When the (10-10) surface of Ca2RhAl3 (space group P63/mmc) (9.6 Å film) is calculated with PBEsol, the E_surf is 1.01 J m-2.
When the (110) surface of MgIr2In (space group Fm-3m) (6.7 Å film) is calculated with optB88-vdW (remark: doubtful: it includes the strain energy of another functional's geometry), the E_surf is 1.90 J m-2.
We ran r2SCAN on the (010) facet of AlCa₂Zn₃ (space group Cm) (6.7 Å thick layer) and found that its E_surf is 1.04 J m-2.
We ran MACE-MPA-0 (machine-learned potential) on the (110) facet of AuHfPt₂ (space group P4/mmm) (4.9 Å thick layer) and found that its E_surf is 1.11 J m-2.
We ran LDA on the (001) facet of PdSr₂ (space group Pnma) (9.6 Å thick layer) (remark: doubtful: it includes the strain energy of another functional's geometry) and found that its E_surf is 0.82 J m-2.
We ran TM on the (10-10) surface of TiNi2Si6 (space group P-3m1) (9.6 Å film) (remark: doubtful: it includes the strain energy of another functional's geometry) and found that its E_surf is 1.77 J m-2.
When the (0001) facet of Ba₃CrN₃ (space group P6₃/m) (13.5 Å thick layer) is calculated with OFR2 (remark: doubtful: it includes the strain energy of another functional's geometry), the E_surf is 0.62 J m-2.
When the (100) facet of Cu₂Ti (space group Cmcm) (15.7 Å thick layer) is calculated with MS-PBEl (remark: doubtful: it includes the strain energy of another functional's geometry), the E_surf is 2.19 J m-2.
We ran HISS on the (100) facet of Ag₂BaInMg (space group I4̄m2) (6.8 Å thick layer) (remark: doubtful: it includes the strain energy of another functional's geometry) and found that its E_surf is 0.64 J m-2.
When the (010) facet of Ba₃Bi₄In₂ (space group C2/m) (9.8 Å thick layer) is calculated with r2SCAN, the E_surf is 0.53 J m-2.
When the (11-20) surface of GaAlAsSb (space group R3m) (4.2 Å film) is calculated with LDA (remark: doubtful: it includes the strain energy of another functional's geometry), the E_surf is 0.59 J m-2.
When the (110) facet of AgMg₄Sc₃ (space group P4/mmm) (7.4 Å thick layer) is calculated with PBEsol, the E_surf is 1.11 J m-2.
We ran BEEF-vdW on the (100) facet of Co₂FeSb₂Sc (space group Pmn2₁) (8.3 Å thick layer) (remark: doubtful: it includes the strain energy of another functional's geometry) and found that its E_surf is 1.32 J m-2.
When the (010) facet of BiCuO₂ (space group C2/m) (5.4 Å thick layer) is calculated with HSE06, the E_surf is 0.45 J m-2.
When the (100) facet of GeRu₂SiY (space group I4mm) (8.3 Å thick layer) is calculated with r²SCAN-L (remark: doubtful: it includes the strain energy of another functional's geometry), the E_surf is 2.06 J m-2.
When the (100) surface of Ba2IrO4 (space group I4/mmm) (8.0 Å film) is calculated with HSE03 (remark: doubtful: it includes the strain energy of another functional's geometry), the E_surf is 0.89 J m-2.
When the (112̄0) facet of Hg₂SeTe₃Zn₂ (space group P3m1) (10.9 Å thick layer) is calculated with HSE06 (remark: doubtful: it includes the strain energy of another functional's geometry), the E_surf is 0.14 J m-2.
When the (010) facet of Ge₂PdY (space group P2₁/m) (8.5 Å thick layer) is calculated with r²SCAN+D3(BJ)-ATM, the E_surf is 1.09 J m-2.
When the (101) surface of V8Ru (space group I4/mmm) (5.6 Å film) is calculated with BLYP (remark: doubtful: it includes the strain energy of another functional's geometry), the E_surf is 2.33 J m-2.
When the (112̄0) facet of Ni₂TeY₂ (space group P6̄m2) (4.0 Å thick layer) is calculated with HSE06 (remark: doubtful: it includes the strain energy of another functional's geometry), the E_surf is 1.05 J m-2.
When the (11-20) surface of SrNiF6 (space group R-3m) (3.6 Å film) is calculated with PET-OMAD-S (machine-learned potential), the E_surf is 0.23 J m-2.
We ran PET-OMat-S (machine-learned potential) on the (11-20) surface of BaMg2Zn2Ge2 (space group R-3m) (11.2 Å film) and found that its E_surf is 0.46 J m-2.
We ran PET-OMat-S (machine-learned potential) on the (110) surface of Sc4HfPd5 (space group P4/mmm) (9.2 Å film) and found that its E_surf is 1.12 J m-2.
We ran HSE06 on the (001) facet of AuSn₂ (space group C2/c) (6.4 Å thick layer) (remark: doubtful: it includes the strain energy of another functional's geometry) and found that its E_surf is 0.55 J m-2.
When the (110) facet of I₃InSn (space group C2/m) (4.3 Å thick layer) is calculated with PBEsol, the E_surf is 0.13 J m-2.
We ran r²SCAN+SOC on the (112̄0) facet of La₂PTe (space group R3m) (8.5 Å thick layer) (remark: doubtful: it includes the strain energy of another functional's geometry) and found that its E_surf is 0.97 J m-2.
When the (100) facet of Ge₂Y₃ (space group P4/mbm) (11.3 Å thick layer) is calculated with HSE06 (remark: doubtful: it includes the strain energy of another functional's geometry), the E_surf is 1.31 J m-2.
We ran HSE06 on the (110) facet of L21 MgNi₂Sb (4.3 Å thick layer) (remark: doubtful: it includes the strain energy of another functional's geometry) and found that its E_surf is 0.84 J m-2.
We ran PBEsol on the (010) surface of NaAuSe2 (space group P21/c) (4.2 Å film) and found that its E_surf is 0.36 J m-2.
We ran PET-OMAD-S (machine-learned potential) on the (110) facet of ordered LaSe₀.₈S₀.₂ (space group I4/mmm) (9.0 Å thick layer) and found that its E_surf is 0.45 J m-2.
When the (010) facet of ordered GeS₀.₅Te₀.₅ (space group P2₁/m) (6.0 Å thick layer) is calculated with SevenNet-l3i5 (machine-learned potential), the E_surf is 0.23 J m-2.
When the (010) facet of GeIrTi (space group Pnma) (5.9 Å thick layer) is calculated with PBEsol, the E_surf is 2.16 J m-2.